Compound & Space group & Case & Theory & Remark & Result \\
\hline
zinc blende Ge$_{0.5}$Si$_{0.5}$ & - & Hf replacing Ge ($\mathrm{Hf_{Ge}}$), ordered model, neutral, Hf relaxed off the site & HSE06 (partly with r²SCAN force constants) + T-matrix and Boltzmann transport & the same calculation in r2SCAN missed its lab check; from a small supercell, whose images affect the defect strongly; the real, disordered material conducts heat much less well & n$_{defect}$ for a 10% reduction in κ$_L$ at 300 K 7.4e+17 cm⁻³; n$_{defect}$ for a 50% reduction in κ$_L$ at 300 K 1.4e+19 cm⁻³ \\
bare (111) face of copper & - & bis(cyclopentadienyl)cobalt adsorbed on a full inhibitor layer of acetylacetone (enol) (bound by Hacac → C5H7O2* + ½ H2; 2.7 per nm²), less one molecule per cell,, 1.48 nm² cell & r²SCAN+rVV10 & not checked against measurements & molecular adsorption energy (negative if bound) -1.06 eV \\
reaction of water with GeH(GeH$_3$)$_2$-H (a cluster model for germanium) that breaks the Ge-H bond in aqueous solution & - & 4 further explicit waters, in pure water, direct path with no adduct & ωB97M-V/SMD//B3LYP-D4 & this method missed its lab check; the change with temperature is unreliable; ωB97M-V's barriers for Ge and SiGe are far above those from measured etch rates & Gibbs free energy of activation ΔG‡ at 80 °C for the greatest climb from the reactants or any previously reached minimum 200.8 kJ mol⁻¹; common logarithm of the transition-state theory (TST) rate per bond per second in pure water at 80 °C -16.8; Gibbs free energy of activation ΔG‡ at 160 °C for the greatest climb from the reactants or any previously reached minimum 216.7 kJ mol⁻¹; common logarithm of the transition-state theory (TST) rate per bond per second in pure water at 160 °C -13.2 \\
Y-doped wurtzite GaN with Y on 16.7% of cation sites & - & (0001) film at +1% biaxial strain, one quasi-random Ga40Y8N48 cell, lowest unconstrained path found for polarization reversal in 48 formula units & HSE06 on r²SCAN+rVV10 geometries & not checked against measurements & ferroelectric switching barrier 80.9 meV per formula unit \\
In-Zn-O in the amorphous phase (In:Zn at. ratio 1:3) & - & O atom (bonded to 4 Zn at 1.94 to 2.01 Å), defect-free, quenched sample 3 & r²SCAN with semicore states & such values missed their lab check; a learned potential made the glass & NQCC C_Q for ¹⁷O 1.76 MHz \\
surface reaction CH$_3$CH_ads → CH$_2$CH_ads + H_ads on CoSi$_2$(110), Co/Si termination & - & - & optB88-vdW//rev-vdW-DF2 & not checked against measurements & Δ$_r$E for separately adsorbed species 0.31 eV \\
amorphous In-Ga-Zn oxide (In:Ga:Zn = 3:1:1) & - & In atom (bonded to 5 O; to 6 O without the defect; 1.69 Å from the defect) at an O vacancy (charge 0; the missing O was bonded to 2 In and 1 Zn; nearest metals In at 1.7 Å, Zn at 1.8 Å, In at 1.9 Å, In at 3.3 Å and Zn at 3.3 Å) & DFT (r2SCAN) & such values missed their lab check, which had only other elements; a learned potential made the glass; it may ionize in a larger cell; includes a lasting rearrangement of the glass & ¹¹⁵In quadrupole coupling C_Q (eQV_zz/h) 236 MHz; quadrupole asymmetry parameter η 0.25 \\
amorphous SiO2 with 4.1 OH per nm² & - & reaction Mo(CO)6 → Mo(CO)5* + CO at a full inhibitor layer of butyl(dimethylamino)dimethylsilane (bound by SiMe2(nBu)(NMe2) + H* → SiC6H15* + C2H7N; 2.1 per nm²), less one molecule per cell,, 1.45 nm² cell & r²SCAN+rVV10 & one patch of a glass that a learned potential made; the slab has a lower form & length of the reacting Mo–O bond in the transition-state structure 2.74 Å; length of the reacting Mo–C bond in the transition-state structure 2.92 Å \\
Zr$_5$Ni$_4$Al & P4/m & r2SCAN structure & DFT (PBEsol) & - & product of bulk resistivity and electron mean free path for current along a, with constant mean free path 25.7 ×10⁻¹⁶ Ω m²; product of bulk resistivity and electron mean free path for current along c, with constant mean free path 13.0 ×10⁻¹⁶ Ω m²; ρ×λ figure of merit (constant mean free path, from the isotropic average of the conductivity tensor) 19.4 ×10⁻¹⁶ Ω m² \\
Lu-doped wurtzite GaN with Lu on 25% of cation sites & - & stress-free, one quasi-random Ga36Lu12N48 cell, uniform polarization reversal through the layered hexagonal structure & r²SCAN+rVV10 & this method missed its lab check; real films switch at far lower fields & forward-switching intrinsic E$_c$, from the steepest gradient of the energy–polarization path 27.6 MV/cm; intrinsic switching field from the maximum slope of the energy path, backward 26.4 MV/cm \\
gas-phase reaction Ta(NEt)Me3 → Ta(NEt)Me2 + Me & - & - & PBE0-D3(BJ) & - & reaction enthalpy for bond cleavage at 298 K 332.6 kJ mol⁻¹; reaction entropy at 298 K and 1 bar 150 J/(mol K) \\
interstitial H near the interface of amorphous SiO2 on amorphous InGaZnO4 & - & 0.6 Å into the amorphous SiO2 from interface 2, bonded to 1 O at charge +1, bonded to 1 In + 1 Zn at charge -1 & hybrid DFT (HSE06) & one site in one model; its depth differs with its charge & integrated spin density in charge state -1 0.00 μ_B; shortest bond length of the H atom, to Zn, charge state -1 1.582 Å; intrinsic atomic orbital (IAO) partial charge of H in charge state -1 -0.41 e \\